First-principles data

reaction Ru(cymene)(chd)* → Ru(chd)* + cymene* on Ru(10-15), chd: 1,3-cyclohexadiene, cymene: p-cymene by harmonic transition-state theory on RPBE//rev-vdW-DF2 (remark: an adsorbate's ring lies on the surface, and has nearly left its metal; the barrier may be too low, as DFT didn't follow the whole path) => log₁₀ of the forward rate constant kf (s⁻¹) at 200 °C 4.8, log₁₀ of the forward rate constant kf (s⁻¹) at 300 °C 6.2, log₁₀ of the forward rate constant kf (s⁻¹) at 400 °C 7.2
reaction Co(Me-amd)2* → Co(CH3NC(CH2)NCH3)(Me-amd)* + H* on Si-terminated CoSi2(111) precovered with 2.0 Me-amd per nm², 1.49 nm² cell, Me-amd: N,N'-dimethylacetamidinate by harmonic transition-state theory on rev-vdW-DF2 (remark: this method missed its lab check on clean surfaces' barriers; the layer rearranges into a higher form than its reference, and a lower one may exist; may be too fast, as any rise to the separated fragments isn't counted) => log₁₀ of the forward rate constant kf (s⁻¹) at 200 °C 8.3, log₁₀ of the forward rate constant kf (s⁻¹) at 300 °C 9.1, log₁₀ of the forward rate constant kf (s⁻¹) at 400 °C 9.7, decadic logarithm of the reactive sticking coefficient at 300 °C in the absence of blocking by the layer 0.0
*MoF5 → *MoF4 + *F on CO*-precovered Mo(110), 10.7 CO* nm⁻², lateral cell area: 1.12 nm² by harmonic transition-state theory on optB88-vdW//rev-vdW-DF2 (remark: the same calculation in rev-vdW-DF2 missed its lab check on clean surfaces' barriers; may be too fast, as any rise to the separated fragments isn't counted) => log₁₀ of the forward rate constant kf (s⁻¹) at 200 °C 10.2, log₁₀ of the forward rate constant kf (s⁻¹) at 300 °C 10.6, log₁₀ of the forward rate constant kf (s⁻¹) at 400 °C 10.9
surface step CHC* → CH* + C* over Al/Cu-terminated θ-CuAl2(101) by harmonic transition-state theory on rev-vdW-DF2 (remark: this method missed its lab check on barriers; the saddle has no imaginary mode on a rigid slab; the surface itself rearranges) => log₁₀ of the forward rate constant kf (s⁻¹) at 200 °C 0.8, log₁₀ of the forward rate constant kf (s⁻¹) at 300 °C 3.0, log₁₀ of the forward rate constant kf (s⁻¹) at 400 °C 4.5
the reaction Zr(CH2)(CH3)Cp2* → Zr(CH3)Cp2* + CH2* on Al-terminated D023-ZrAl3(110) by harmonic transition-state theory on optB88-vdW//rev-vdW-DF2 (remark: the same calculation in rev-vdW-DF2 missed its lab check on barriers; the barrier may be too low, as DFT didn't follow the whole path) => log₁₀ of the forward rate constant kf (s⁻¹) at 200 °C 1.2, log₁₀ of the forward rate constant kf (s⁻¹) at 300 °C 3.3, log₁₀ of the forward rate constant kf (s⁻¹) at 400 °C 4.8, log10 kb (s⁻¹ per site, unit coverages) at 300 °C 1.2
the reaction Rh(EtCp)(cod)* → Rh(cyclo[C(CHCH3)CHCHCHCH])(cod)* + H* on Rh(111) precovered with 5.7 CO per nm², 1.57 nm² cell, cod: 1,5-cyclooctadiene by harmonic transition-state theory on rev-vdW-DF2 (remark: this method missed its lab check on clean surfaces' barriers; may be too fast, as any rise to the separated fragments isn't counted) => log₁₀ of the forward rate constant kf (s⁻¹) at 200 °C 10.2, log₁₀ of the forward rate constant kf (s⁻¹) at 300 °C 10.7, log₁₀ of the forward rate constant kf (s⁻¹) at 400 °C 11.0
the reaction SiH3N(CH3)2* → SiH2N(CH3)2* + H* on Si-terminated TaSi2(10-12) precovered with 15.7 F per nm², 1.53 nm² cell by harmonic transition-state theory on optB88-vdW//rev-vdW-DF2 (remark: the same calculation in rev-vdW-DF2 missed its lab check on clean surfaces' barriers; the surface itself rearranges; the layer rearranges into a lower form than its reference; it may split as it lands; the layer has a lower arrangement that the search missed; the barrier may be too high, as the path starts above the reactants' lowest state; counts from the reactant's rearranged layer; the top may be too high, as its layer is in a higher form than the reactant's; the search may have missed a lower arrangement of the layer; may include a further rebuilding of the surface; may be too fast, as any rise to the separated fragments isn't counted) => log₁₀ of the forward rate constant kf (s⁻¹) at 200 °C 2.3, log₁₀ of the forward rate constant kf (s⁻¹) at 300 °C 4.1, log₁₀ of the forward rate constant kf (s⁻¹) at 400 °C 5.4
Al(CH3)Cl2(ads) → AlCl2(ads) + CH3(ads) on NiAl(100) with Al termination by harmonic transition-state theory on RPBE//rev-vdW-DF2 => log₁₀ of the forward rate constant kf (s⁻¹) at 200 °C 5.7, log₁₀ of the forward rate constant kf (s⁻¹) at 300 °C 6.8, log₁₀ of the forward rate constant kf (s⁻¹) at 400 °C 7.6, log10 kb (s⁻¹ per site, unit coverages) at 300 °C 6.5, log10 of the reaction probability per gas-surface collision at 300 °C 0.0
decomposition of adsorbed Mo(NH2)(PF3) to adsorbed Mo(PF3) and NH2 over the Mo/N-terminated (001) surface of β-Mo2N by harmonic transition-state theory on r²SCAN+rVV10//rev-vdW-DF2 (remark: the same calculation in rev-vdW-DF2 missed its lab check on barriers; only an estimate, as no saddle converged) => log₁₀ of the forward rate constant kf (s⁻¹) at 200 °C 6.2, log₁₀ of the forward rate constant kf (s⁻¹) at 300 °C 7.4, log₁₀ of the forward rate constant kf (s⁻¹) at 400 °C 8.3
SiFI* dissociation to SiF* + I* over Si-terminated HfSi(210) (lattice constants b < c < a) by harmonic transition-state theory on r²SCAN+rVV10//rev-vdW-DF2 (remark: the same calculation in rev-vdW-DF2 missed its lab check on barriers) => log₁₀ of the forward rate constant kf (s⁻¹) at 200 °C 7.8, log₁₀ of the forward rate constant kf (s⁻¹) at 300 °C 8.7, log₁₀ of the forward rate constant kf (s⁻¹) at 400 °C 9.4, log10 kb (s⁻¹ per site, unit coverages) at 300 °C 9.4
Co(CO)4* dissociation to Co(CO)3* and CO* on Al–Co-terminated CoAl(110) with an adlayer of 14.3 Al atoms nm⁻², lateral cell area: 0.91 nm² by harmonic transition-state theory on rev-vdW-DF2 (remark: this method missed its lab check on clean surfaces' barriers; the surface itself rearranges; no saddle was found on the path; may be too fast, as any rise to the separated fragments isn't counted) => log₁₀ of the forward rate constant kf (s⁻¹) at 200 °C 8.4, log₁₀ of the forward rate constant kf (s⁻¹) at 300 °C 9.0, log₁₀ of the forward rate constant kf (s⁻¹) at 400 °C 9.4, log10 of the reaction probability per gas-surface collision at 300 °C 0.0
the reaction MoO2Cl2* + SiI3* → MoO2Cl* + SiClI3* on Si-terminated hexagonal MoSi2(10-11) by harmonic transition-state theory on RPBE//rev-vdW-DF2 (remark: the surface itself rearranges; an adsorbate has partly split; a lower path, on which other bonds change too, may exist) => lg(kf/s⁻¹) at 200 °C, site-normalised, unit coverages -4.1, lg(kf/s⁻¹) at 300 °C, site-normalised, unit coverages -1.1, lg(kf/s⁻¹) at 400 °C, site-normalised, unit coverages 1.0
the reaction Ir(acac)(CO)2* → Ir(CO)2* + acac* on Ir(211) precovered with 7.7 CO per nm², 1.82 nm² cell, acac: acetylacetonate by harmonic transition-state theory on optB88-vdW//rev-vdW-DF2 (remark: the same calculation in rev-vdW-DF2 missed its lab check on clean surfaces' barriers; an adsorbed state may be short-lived; it may split as it lands; may be too fast, as any rise to the separated fragments isn't counted) => log₁₀ of the forward rate constant kf (s⁻¹) at 200 °C 11.7, log₁₀ of the forward rate constant kf (s⁻¹) at 300 °C 12.1, log₁₀ of the forward rate constant kf (s⁻¹) at 400 °C 12.3
reaction Al(CH3)2Cl* → Al(CH3)Cl* + CH3* on Al-terminated γ-TiAl(110) precovered with 6.6 I per nm², lateral cell area: 1.37 nm² by harmonic transition-state theory on optB88-vdW//rev-vdW-DF2 (remark: the same calculation in rev-vdW-DF2 missed its lab check on clean surfaces' barriers; the surface itself rearranges; the layer rearranges into a higher form than its reference, and a lower one may exist; an adsorbed state may be short-lived; the saddle has no imaginary mode on a rigid slab; may include a further rebuilding of the surface; may be too fast, as any rise to the separated fragments isn't counted) => log₁₀ of the forward rate constant kf (s⁻¹) at 200 °C -15.3, log₁₀ of the forward rate constant kf (s⁻¹) at 300 °C -10.8, log₁₀ of the forward rate constant kf (s⁻¹) at 400 °C -7.6
reaction Cu(P(CH3)3)(Cp)* + H* → Cu(P(CH3)3)* + CpH* on Cu(111) by harmonic transition-state theory on optB88-vdW//rev-vdW-DF2 (remark: the same calculation in rev-vdW-DF2 missed its lab check on barriers; only an estimate, as no saddle converged) => lg(kf/s⁻¹) at 200 °C, site-normalised, unit coverages 5.8, lg(kf/s⁻¹) at 300 °C, site-normalised, unit coverages 7.2, lg(kf/s⁻¹) at 400 °C, site-normalised, unit coverages 8.1, log10 kb (s⁻¹ per site, unit coverages) at 300 °C 9.6
surface reaction CH2CHCHC_ads → CHCHCHC_ads + H_ads on C54-type TiSi2(131) terminated by both Si and Ti atoms (axis convention a < b < c) by harmonic transition-state theory on optB88-vdW//rev-vdW-DF2 (remark: the same calculation in rev-vdW-DF2 missed its lab check on barriers; the barrier may be far too high, as the path may not begin at the reactant's lowest pose) => log₁₀ of the forward rate constant kf (s⁻¹) at 200 °C 1.3, log₁₀ of the forward rate constant kf (s⁻¹) at 300 °C 3.3, log₁₀ of the forward rate constant kf (s⁻¹) at 400 °C 4.8, log10 kb (s⁻¹ per site, unit coverages) at 300 °C 3.0